DFT results

DFT-PBEsol predicts that the band of the scissor of NH2 bonded to two Si (one mode per cell) at the reacting site before the step N-MoF5* + N2H4 → N-MoF4(NHNH2)* + HF (earlier: MoF6 binds at N-H and loses F as HF; one surface proton had also moved) on NH2/NH-terminated β-Si3N4(0001) (6.0 NH2 nm⁻², 6.0 NH nm⁻²) (1.5 nm² cell) (remark: not checked against measurements) has a surface-normal component of the infrared intensity per cell of 10 km/mol.
r²SCAN+rVV10 gives the band of the C-H stretch of CH bonded to three Si (one mode per cell) at the reacting site after the step AsH3(g) → AsH2* + H* (at the two atoms of one dimer (bare Si and bare C)) on bare Si(001)-2×1 (2.4 nm² cell) (remark: not checked against measurements; the product may have lower forms) a surface-normal component of the infrared intensity per cell of 0.0 km/mol.
DFT-PBEsol predicts that the band of the bend of OH bonded to Ga and In (the higher in wavenumber of 2 such; one mode per cell) at the reacting site after the step O-H* + TiCl4 → O-TiCl3* + HCl on InGaZnO4 (amorphous, surface OH: 6.9 nm⁻²) (1.2 nm² cell) (remark: not checked against measurements; one small patch, and a learned potential made the glass; the product may have lower forms; rough, from few k-points) has a total in-plane IR intensity per cell (both components added) of 110 km/mol.
DFT-PBEsol gives the band of the bend of GeH bonded to three Si (2 modes per cell) at the reacting site before the step Si-H* + Hf(NEtMe)4 → Si-Hf(NEtMe)3* + HNEtMe on H-passivated Si0.5Ge0.5(100)-2×1 surface with one H atom per dimer atom (1.2 nm² cell) (remark: not checked against measurements; one random arrangement of the alloy; rough, from few k-points) a total in-plane IR intensity per cell (both components added) of 340 km/mol.
DFT-PBEsol predicts that the band of the antisymmetric deformation of CH3 bonded to O (2 modes per cell) at the reacting site before the step OMe* → H2C=O* + H* (earlier: OMe is adsorbed alone) on bare Ru(0001) (1.0 nm² cell) (remark: not checked against measurements) has a surface-normal component of the infrared intensity per cell of 0.0 km/mol.
DFT-PBEsol predicts that the band of the torsion of OH bonded to Si (one mode per cell) at the reacting site after the step O-H* + SiMe3(OMe) → O-SiMe2(OMe)* + CH4 on α-cristobalite SiO2(101) with 4.9 single silanols per nm² (1.6 nm² cell) (remark: not checked against measurements; the product may have lower forms; less sure, as it couples to atoms that were held) has a surface-normal component of the infrared intensity per cell of 4.1 km/mol.
r²SCAN+rVV10 predicts that the band of the antisymmetric N-C stretch of CH3 bonded to N (mixed with the rock of CH3 bonded to N; the lower in wavenumber of 2 such; one mode per cell) at the reacting site after the step SiMe2(NMe2)2 → SiMe2(NMe2)* + NMe2* on bare monoclinic HfO2(-111) (1.3 nm² cell) (remark: not checked against measurements; the product may have lower forms) has a surface-normal component of the infrared intensity per cell of 0.0 km/mol.
r²SCAN+rVV10 predicts that the band of the skeletal bend at CH bonded to two C and Ru (mixed with the antisymmetric Ru-C stretch of CH bonded to two C and Ru; the lower in wavenumber of 2 such; 2 modes per cell) at the reacting site after the step RuCp2 → Ru(C5H5)* + C5H5* on clean Al(111) surface (1.1 nm² cell) (remark: not checked against measurements; the product may have lower forms) has a surface-normal component of the infrared intensity per cell of 0.0 km/mol.
r²SCAN+rVV10 gives the band of the bend of OH bonded to two La (the highest in wavenumber of 3 such; one mode per cell) at the reacting site before the step O-H* + HfCl4 → O-HfCl3* + HCl on hydroxylated hexagonal La2O3(0001), with 10.0 OH per nm² (1.2 nm² cell) (remark: not checked against measurements; one of several forms of this termination) a surface-normal component of the infrared intensity per cell of 1.8 km/mol.
DFT-PBEsol gives the band of the rock of NH2 bonded to Al and Hf (mixed with the antisymmetric Al-N stretch of NH bonded to three Al; one mode per cell) at the reacting site after the step N-H* + N-Hf(NH2)3* → (N)2Hf(NH2)2* + NH3 (earlier: HfCl4 binds at N-H and loses Cl as HCl, then NH3 replaces the grafted group's Cl with NH2, releasing HCl (three times)) on AlN(10-10), with one NH2 on each top Al and one H on each top N (0.9 nm² cell) (remark: not checked against measurements; the product may have lower forms) a surface-normal component of the infrared intensity per cell of 0.1 km/mol.
DFT-PBEsol predicts that the band of the rock of CH3 bonded to N (mixed with the antisymmetric N-C stretch of CH3 bonded to N; the 4th highest in wavenumber of 4 such; one mode per cell) at the reacting site after the step SiMe3(NMe2) → SiMe3* + NMe2* on bare Ge(100), with buckled dimers (p(2×2)) (1.3 nm² cell) (remark: not checked against measurements; the product may have lower forms; rough, from few k-points) has a total in-plane IR intensity per cell (both components added) of 8.5 km/mol.
rev-vdW-DF2 gives the band of the antisymmetric Ru-C stretch of CH bonded to two C and Ru (2 modes per cell) at the reacting site after the step RuCp2 → Ru(C5H5)* + C5H5* on clean Cu(111) surface (0.9 nm² cell) (remark: not checked against measurements; the product may have lower forms) a surface-normal component of the infrared intensity per cell of 0.1 km/mol.